Formula & Method & Result \\
\hline
Dy(10-10) on top of TaON(100) & r2SCAN+rVV10 & minimum distance across the interface d$_{min}$ 2.14 Å; interface dipole -1.83 eV \\
I4/mmm MoSi2(001) on Pnma Ca3SiO(001) & r2SCAN+rVV10 & minimum distance across the interface d$_{min}$ 2.79 Å; interface dipole 2.35 eV \\
Cu(111) on top of Ag$_2$MoO$_4$(110) & r2SCAN+rVV10 & minimum distance across the interface d$_{min}$ 2.00 Å; interface dipole -0.239 eV \\
Pnma Ni2Si(100) on Cmce Ta3I7(001) & r2SCAN+rVV10 & minimum distance across the interface d$_{min}$ 2.45 Å; interface dipole -0.276 eV \\
NdCd(110) on top of FeSi(110) & r2SCAN+rVV10 & minimum distance across the interface d$_{min}$ 2.62 Å; interface dipole -1.70 eV \\
Cmce Ga(100) on Pnma GeSe(100) & r2SCAN+rVV10 & minimum distance across the interface d$_{min}$ 2.77 Å; interface dipole 0.106 eV \\
VN(100) on top of Ba$_2$CaWO$_6$(001) & r2SCAN+rVV10 & minimum distance across the interface d$_{min}$ 2.01 Å; interface dipole 0.637 eV \\
Al(100) on top of PdP$_2$O$_6$(210) & r2SCAN+rVV10 & minimum distance across the interface d$_{min}$ 1.78 Å; interface dipole -3.91 eV \\
PtGe(101) on top of BeSiN$_2$(010), fit 2 & r2SCAN+rVV10 & minimum distance across the interface d$_{min}$ 1.89 Å; interface dipole 0.418 eV \\
TiN(100) on top of BiInO$_3$(110) & r2SCAN+rVV10 & minimum distance across the interface d$_{min}$ 1.70 Å; interface dipole -1.52 eV \\
Pm-3m AuZn(110) on P42/mnm MgH2(110) & r2SCAN+rVV10 & minimum distance across the interface d$_{min}$ 1.74 Å; interface dipole 0.774 eV \\
ScSi(001) on top of Ta$_3$N$_5$(001) & r2SCAN+rVV10 & minimum distance across the interface d$_{min}$ 2.13 Å; interface dipole -0.0428 eV \\
SrSn(111) on top of Cu$_2$SnS$_3$(010) & r2SCAN+rVV10 & minimum distance across the interface d$_{min}$ 2.79 Å; interface dipole -1.54 eV \\
PrMg(100) on top of SrTiO$_3$(100) & r2SCAN+rVV10 & minimum distance across the interface d$_{min}$ 2.57 Å; interface dipole -1.42 eV \\
Fm-3m Ag(100) on R-3m NaErS2(10-14), fit 2 & r2SCAN+rVV10 & minimum distance across the interface d$_{min}$ 2.65 Å; interface dipole 0.950 eV \\
CrSb(10-11) on top of CrSi$_2$(10-10) & r2SCAN+rVV10 & minimum distance across the interface d$_{min}$ 2.39 Å \\
Ti$_3$InN(100) on top of Bi$_2$O$_2$Te(103) & r2SCAN+rVV10 & minimum distance across the interface d$_{min}$ 1.83 Å; interface dipole -0.612 eV \\
Fm-3m Pt(110) on P21/m Bi2In4S9(001) & r2SCAN+rVV10 & minimum distance across the interface d$_{min}$ 2.28 Å; interface dipole 0.451 eV \\
HfSiS(001) on top of Cs$_2$TeCl$_6$(100), fit 2 & r2SCAN+rVV10 & minimum distance across the interface d$_{min}$ 3.20 Å; interface dipole 0.310 eV \\
Zr(0001) on top of ZnAl$_2$Te$_4$(100) & r2SCAN+rVV10 & minimum distance across the interface d$_{min}$ 2.80 Å; interface dipole -1.03 eV \\
TiAl$_3$(001) on top of KSmS$_2$(10-14) & r2SCAN+rVV10 & minimum distance across the interface d$_{min}$ 2.47 Å; interface dipole 1.42 eV \\
Pt$_2$Si(101) on top of cubic ZnS(110) & r2SCAN+rVV10 & minimum distance across the interface d$_{min}$ 2.39 Å; interface dipole -0.251 eV \\
Au(111) on top of Bi$_4$Te$_3$(10-14) & r2SCAN+rVV10 & minimum distance across the interface d$_{min}$ 2.71 Å; interface dipole 0.905 eV \\
CdZnTe$_2$(001) [zincblende (100)] on top of Si(100), fit 2 & r2SCAN+rVV10 & minimum distance across the interface d$_{min}$ 2.32 Å; interface dipole -0.625 eV \\